Co₂Sc₂Mg₃ (C2/m) by PBEsol → mean bond length between the Sc site and its 15 nearest neighbours 3.102 angstrom